DFT results

Task: estimate the r²SCAN+rVV10 result for CClF3 in R3m.
Answer: ΔE_f -1.58 eV atom⁻¹